Crystal; Case; Theory; Remark; Thermochemical threshold Eth(0 K) [eV]
gas-phase ion-pair formation e⁻ + HfH(NMe2) → Hf(NMe2)⁺ + H⁻ + e⁻; -; ωB97M-V//ωB97X-D3(BJ); "not checked against measurements; the spin-orbit correction may lower a closed shell slightly too much"; 8.03
gas-phase dissociative electron attachment e⁻ + GeH3(OiPr) → GeH3 + OiPr⁻; -; B2GP-PLYP-D3(BJ)//ωB97X-D3(BJ); not checked against measurements; 2.05
gas-phase ion-pair formation e⁻ + GaMe(dmae) → Ga(dmae)⁺ + CH3⁻ + e⁻; dmae: 2-dimethylaminoethoxo; ωB97M-V//ωB97X-D3(BJ); not checked against measurements; 8.57
gas-phase ion-pair formation e⁻ + AlMe2(OiPr) → AlMe(OiPr)⁺ + CH3⁻ + e⁻; -; PBE0-D3(BJ)//ωB97X-D3(BJ); not checked against measurements; 9.79
dissociative electron capture by gaseous NiHBr to give NiH + Br⁻; -; B2GP-PLYP-D3(BJ)//ωB97X-D3(BJ); "not checked against measurements; spin-contaminated"; -0.01
dissociative electron capture by gaseous HCOCl to form atomic hydrogen and ClCO⁻ (a loose cluster of fragments); -; PBE0-D3(BJ)//ωB97X-D3(BJ); not checked against measurements; 0.74
gas-phase dissociative ionization e⁻ + acnac → CH3CCHC(O)CH3 + NMe⁺ (rearranged) + 2 e⁻; parent molecule: the neutral radical of the 4-methylamino-3-penten-2-onato ligand; CCSD(T)//ωB97X-D3(BJ); not checked against measurements; 11.64
gas-phase EI fragmentation Ni(PF₃) + e⁻ → [PF₃]⁺ + Ni + 2e⁻; -; B2GP-PLYP-D3(BJ)//ωB97X-D3(BJ); "not checked against measurements; the double hybrid and the other functionals disagree"; 13.70
dissociative electron capture by gaseous CH₃CHF₂ to give CH₃CHF + F⁻; parent molecule: 1,1-difluoroethane; r2SCAN-D4//ωB97X-D3(BJ); not checked against measurements; 1.72
gas-phase dissociative electron attachment e⁻ + InMe(OMe)2 → In(OMe)2 + CH3⁻; -; r2SCAN-D4//ωB97X-D3(BJ); not checked against measurements; 2.38
gas-phase dissociative electron attachment e⁻ + ZrCl3(SMe) → ZrCl2(SMe)⁻ (rearranged) + Cl; -; ωB97M-V//ωB97X-D3(BJ); "not checked against measurements; a ground state's spin is unsure"; 3.65
gas-phase ion-pair formation e⁻ + HfF4(NMe3) → HfF4⁻ + NMe3⁺ + e⁻; -; PBE0-D3(BJ)//ωB97X-D3(BJ); not checked against measurements; 8.29